Calculations on ordered CsI0.75Cl0.25 (Im-3m) with DFT (LDA) yield a hole mass (harmonic mean over directions) of 0.680 m_e, a shear modulus (Hill average) of 10.48 GPa, a Young's modulus (Hill average) of 26.30 GPa, a highest zone-centre vibration of the computed cell of 89.99 cm⁻¹, a Poisson's ratio (Hill average) of 0.254 and a longitudinal speed of sound in a polycrystal of 2.554 km/s.
Calculations on Ga2AlPSb2 (I-4m2) (on the lattice of Ga2AlPAs2) with DFT-PBEsol (remark: doubtful) yield a mean electron mass of 0.29 electron masses.
Calculations on PbGeO4 (I41md) with DFT-PBEsol yield an energy of formation of -1.26 eV per atom.
Calculations on TiW7 (Im-3m) with rVV10 yield a volume of 16.3 Å³ per atom.